chlorine incorporated in place of oxygen in an amorphous oxide of In, Ga and Zn in the atomic ratio 10:1:1, at an O site originally bonded to In at 2.01 Å, In at 2.12 Å, In at 2.14 Å by r2SCAN meta-GGA (remark: a learned potential made the glass; not checked against measurements; one site in one model; includes a lasting rearrangement of the glass) -> energy of reaction of ½Cl₂ with the oxygen vacancy of charge 0 to give a filled site of charge +1 (Fermi level at the bottom of the conduction band, negative if energetically favourable) -2.13 eV, energy of reaction of ½Cl₂ with the oxygen vacancy of charge +2 to give a filled site of charge +1 (Fermi level at the bottom of the conduction band, negative if energetically favourable) -2.01 eV